Computed values

| crystal | space group | case | functional | result |
|---|---|---|---|---|
| Ge2WN4 | P6_3/mmc, hexagonal | - | hybrid DFT (HSE06) | theoretical min. direct gap 2.36 eV; theoretical energy gap including spin-orbit interaction 1.49 eV |
| LaRu2ZnP | P4/nmm, tetragonal | (1 0 3)-oriented surface | DFT (r2SCAN) | E_surf 1.50 J m-2 |